Sc4AgZn5 [P4/mmm] | r2SCAN | volume 17.8 A^3/atom